Computed values

Q: What does r2SCAN + T-matrix and Boltzmann transport give for a vanadium-for-Al substitution in zinc-blende AlAs (F-43m) (neutral, 2 unpaired electrons) (remark: this method missed its lab check; leaves out scattering by the defect's spin or reorientation)?
A: The defect density threshold for 10% suppression of κ_ph at T = 300 K is 1e+19 cm^-3 and the defect density threshold for 50% suppression of κ_ph at T = 300 K is 1.5e+20 cm^-3.

Q: What does PBEsol (partly with r2SCAN force constants) + T-matrix and Boltzmann transport give for C on B's site in BN (F-43m) (charge -1, C relaxed off the site, no free-carrier scattering) (remark: the same calculation in r2SCAN missed its lab check on dopants that give free carriers; the defect's scattering is probably a little low)?
A: The defect density threshold for 10% suppression of κ_ph at T = 300 K is 8.4e+18 cm^-3 and the defect density threshold for 50% suppression of κ_ph at T = 300 K is 1.2e+20 cm^-3.

Q: What does HSE06 (partly with r2SCAN force constants) + T-matrix and Boltzmann transport give for interstitial H in rutile SnO2 (P42/mnm) (charge +1, no free-carrier scattering, averaged over directions) (remark: the same calculation in r2SCAN missed its lab check on dopants that give free carriers; the defect's scattering is probably a little low)?
A: The defect density threshold for 10% suppression of κ_ph at T = 300 K is 9.2e+19 cm^-3.

Q: What does HSE06 (partly with r2SCAN force constants) + T-matrix and Boltzmann transport give for a substitutional In impurity in cubic C (Fd-3m) (charge +1, 2 unpaired electrons, no free-carrier scattering) (remark: the same calculation in r2SCAN missed its lab check on dopants that give free carriers; leaves out scattering by the defect's spin or reorientation; rough, as its spin state depends on the k-points)?
A: The defect density threshold for 10% suppression of κ_ph at T = 300 K is 6.8e+17 cm^-3 and the defect density threshold for 50% suppression of κ_ph at T = 300 K is 1.1e+19 cm^-3.

Q: What does PBEsol (partly with r2SCAN force constants) + T-matrix and Boltzmann transport give for Nb on Si's site in diamond cubic Si (Fd-3m) (charge +1, Nb relaxed off the site, no free-carrier scattering) (remark: the same calculation in r2SCAN missed its lab check on dopants that give free carriers; from a small supercell, whose images affect the defect strongly)?
A: The defect density threshold for 10% suppression of κ_ph at T = 300 K is 3.2e+18 cm^-3 and the defect density threshold for 50% suppression of κ_ph at T = 300 K is 6.2e+19 cm^-3.

Task: estimate the r2SCAN + T-matrix and Boltzmann transport result for Nb on In's site in ZnInGaO4 (R3m) (ordered model, charge +2, no free-carrier scattering, averaged over directions) (remark: this method missed its lab check on dopants that give free carriers; the defect's scattering is probably a little low; the change in the bonds probably reaches beyond the atoms calculated; the real, disordered material conducts heat much less well).
Answer: defect density threshold for 10% suppression of κ_ph at T = 300 K 4.2e+19 cm^-3

Q: What does PBEsol (partly with r2SCAN force constants) + T-matrix and Boltzmann transport give for a Ru-for-Si substitution in zinc-blende GeSi (ordered model, neutral) (remark: the same calculation in r2SCAN missed its lab check; from a small supercell, whose images affect the defect strongly; the real, disordered material conducts heat much less well)?
A: The defect density threshold for 10% suppression of κ_ph at T = 300 K is 3e+18 cm^-3 and the defect density threshold for 50% suppression of κ_ph at T = 300 K is 6.8e+19 cm^-3.

Task: estimate the PBEsol (partly with r2SCAN force constants) + T-matrix and Boltzmann transport result for the Li interstitial in cubic magnesium oxide (MgO) (Fm-3m) (charge +1, no free-carrier scattering) (remark: the same calculation in r2SCAN missed its lab check on dopants that give free carriers; the defect's scattering is probably a little low).
Answer: defect density threshold for 10% suppression of κ_ph at T = 300 K 3.4e+19 cm^-3 and defect density threshold for 50% suppression of κ_ph at T = 300 K 5.3e+20 cm^-3

Task: estimate the HSE06 (partly with r2SCAN force constants) + T-matrix and Boltzmann transport result for a C-for-N substitution in wurtzite AlN (P6_3mc) (neutral, 1 unpaired electron, averaged over directions) (remark: the same calculation in r2SCAN missed its lab check; leaves out scattering by the defect's spin or reorientation; from a small supercell, whose images affect the defect strongly).
Answer: defect density threshold for 10% suppression of κ_ph at T = 300 K 5.4e+18 cm^-3 and defect density threshold for 50% suppression of κ_ph at T = 300 K 7.5e+19 cm^-3

Task: estimate the HSE06 (partly with r2SCAN force constants) + T-matrix and Boltzmann transport result for a Ta-for-Al substitution in zinc-blende AlP (neutral, 2 unpaired electrons) (remark: the same calculation in r2SCAN missed its lab check; leaves out scattering by the defect's spin or reorientation).
Answer: defect density threshold for 10% suppression of κ_ph at T = 300 K 1.4e+18 cm^-3 and defect density threshold for 50% suppression of κ_ph at T = 300 K 4.6e+19 cm^-3

Task: estimate the PBEsol (partly with r2SCAN force constants) + T-matrix and Boltzmann transport result for a C-for-O substitution in bixbyite In2O3 (charge +4, C relaxed off the site, like an interstitial beside a vacancy, no free-carrier scattering) (remark: the same calculation in r2SCAN missed its lab check on dopants that give free carriers; the defect's scattering is probably a little low; the change in the bonds probably reaches beyond the atoms calculated; rough, as an atom is too loosely held to be harmonic).
Answer: defect density threshold for 10% suppression of κ_ph at T = 300 K 1.4e+19 cm^-3 and defect density threshold for 50% suppression of κ_ph at T = 300 K 2.5e+20 cm^-3

Q: What does PBEsol (partly with r2SCAN force constants) + T-matrix and Boltzmann transport give for a La-for-Hf substitution in monoclinic HfO2 (P2_1/c) (charge -1, no free-carrier scattering, averaged over directions) (remark: the same calculation in r2SCAN missed its lab check on dopants that give free carriers; the defect's scattering is probably a little low; the host's anharmonic force constants fit less well than usual)?
A: The defect density threshold for 10% suppression of κ_ph at T = 300 K is 5.8e+19 cm^-3 and the defect density threshold for 50% suppression of κ_ph at T = 300 K is 8.7e+20 cm^-3.

Q: What does r2SCAN + T-matrix and Boltzmann transport give for a Ge-for-Al substitution in α-Al2O3 (charge -1, no free-carrier scattering, averaged over directions) (remark: this method missed its lab check on dopants that give free carriers; the defect's scattering is probably a little low)?
A: The defect density threshold for 10% suppression of κ_ph at T = 300 K is 2.2e+19 cm^-3 and the defect density threshold for 50% suppression of κ_ph at T = 300 K is 3.8e+20 cm^-3.

Q: What does r2SCAN + T-matrix and Boltzmann transport give for a W-for-Ga substitution in zinc-blende GaP (F-43m) (charge -1, no free-carrier scattering) (remark: this method missed its lab check on dopants that give free carriers; the defect's scattering is probably a little low)?
A: The defect density threshold for 10% suppression of κ_ph at T = 300 K is 3.2e+18 cm^-3 and the defect density threshold for 50% suppression of κ_ph at T = 300 K is 5.1e+19 cm^-3.

Task: estimate the r2SCAN + T-matrix and Boltzmann transport result for the As vacancy in cubic BAs (F-43m) (charge +1, no free-carrier scattering) (remark: this method missed its lab check on dopants that give free carriers; a lower structure may have been missed; this charge state may not be the stable one).
Answer: defect density threshold for 10% suppression of κ_ph at T = 300 K 2.7e+17 cm^-3 and defect density threshold for 50% suppression of κ_ph at T = 300 K 2.8e+18 cm^-3

Task: estimate the PBEsol (partly with r2SCAN force constants) + T-matrix and Boltzmann transport result for a Sb-for-C substitution in 4H-SiC (4H polytype, hexagonal (h) C site, neutral, 1 unpaired electron, averaged over directions) (remark: the same calculation in r2SCAN missed its lab check; leaves out scattering by the defect's spin or reorientation; from a small supercell, whose images affect the defect strongly; sensitive to a small gap between the defect's levels).
Answer: defect density threshold for 10% suppression of κ_ph at T = 300 K 1.1e+18 cm^-3 and defect density threshold for 50% suppression of κ_ph at T = 300 K 2.8e+19 cm^-3

Q: What does PBEsol (partly with r2SCAN force constants) + T-matrix and Boltzmann transport give for interstitial H in wurtzite ZnO (P63mc) (charge +1, no free-carrier scattering, averaged over directions) (remark: the same calculation in r2SCAN missed its lab check on dopants that give free carriers; the defect's scattering is probably a little low; rough, as an atom is too loosely held to be harmonic)?
A: The defect density threshold for 10% suppression of κ_ph at T = 300 K is 8.2e+18 cm^-3 and the defect density threshold for 50% suppression of κ_ph at T = 300 K is 1.8e+20 cm^-3.

Task: estimate the r2SCAN + T-matrix and Boltzmann transport result for Hf on Ge's site in rutile GeO2 (P42/mnm) (neutral, averaged over directions) (remark: this method missed its lab check).
Answer: defect density threshold for 10% suppression of κ_ph at T = 300 K 1.9e+19 cm^-3 and defect density threshold for 50% suppression of κ_ph at T = 300 K 3.3e+20 cm^-3

Q: What does HSE06 (partly with r2SCAN force constants) + T-matrix and Boltzmann transport give for a C-for-Si substitution in beta-Si3N4 (charge -2, C relaxed off the site, no free-carrier scattering, averaged over directions) (remark: the same calculation in r2SCAN missed its lab check on dopants that give free carriers; the defect's scattering is probably a little low; this method makes the pure crystal's conductivity far too high; a defect's relative effect may be much too large)?
A: The defect density threshold for 10% suppression of κ_ph at T = 300 K is 8.7e+18 cm^-3 and the defect density threshold for 50% suppression of κ_ph at T = 300 K is 1.4e+20 cm^-3.

Task: estimate the r2SCAN + T-matrix and Boltzmann transport result for Ni on Ga's site in wurtzite GaN (P63mc) (neutral, 3 unpaired electrons, averaged over directions) (remark: this method missed its lab check; leaves out scattering by the defect's spin or reorientation).
Answer: defect density threshold for 10% suppression of κ_ph at T = 300 K 1.1e+20 cm^-3

Q: What does HSE06 (partly with r2SCAN force constants) + T-matrix and Boltzmann transport give for a Li-for-Ga substitution in ZB GaAs (charge -2, no free-carrier scattering) (remark: the same calculation in r2SCAN missed its lab check on dopants that give free carriers; the defect's scattering is probably a little low; the change in the bonds probably reaches beyond the atoms calculated; from a small supercell, whose images affect the defect strongly)?
A: The defect density threshold for 10% suppression of κ_ph at T = 300 K is 9.9e+18 cm^-3 and the defect density threshold for 50% suppression of κ_ph at T = 300 K is 1.3e+20 cm^-3.

Q: What does r2SCAN + T-matrix and Boltzmann transport give for the O vacancy in beta-Ga2O3 (C2/m) (fourfold O site, neutral, averaged over directions) (remark: this method missed its lab check; a lower structure may have been missed; this charge state may not be the stable one)?
A: The defect density threshold for 10% suppression of κ_ph at T = 300 K is 4.2e+19 cm^-3 and the defect density threshold for 50% suppression of κ_ph at T = 300 K is 7.9e+20 cm^-3.

Task: estimate the PBEsol (partly with r2SCAN force constants) + T-matrix and Boltzmann transport result for an O-for-P substitution in cubic InP (F-43m) (charge -1, no free-carrier scattering) (remark: the same calculation in r2SCAN missed its lab check on dopants that give free carriers; the defect's scattering is probably a little low; from a small supercell, whose images affect the defect strongly).
Answer: defect density threshold for 10% suppression of κ_ph at T = 300 K 5.7e+18 cm^-3 and defect density threshold for 50% suppression of κ_ph at T = 300 K 9.9e+19 cm^-3

Q: What does PBEsol (partly with r2SCAN force constants) + T-matrix and Boltzmann transport give for a F-for-P substitution in zinc-blende BP (charge +1, 1 unpaired electron, F relaxed off the site, no free-carrier scattering) (remark: the same calculation in r2SCAN missed its lab check on dopants that give free carriers; leaves out scattering by the defect's spin or reorientation; from a small supercell, whose images affect the defect strongly)?
A: The defect density threshold for 10% suppression of κ_ph at T = 300 K is 1.2e+18 cm^-3 and the defect density threshold for 50% suppression of κ_ph at T = 300 K is 2.1e+19 cm^-3.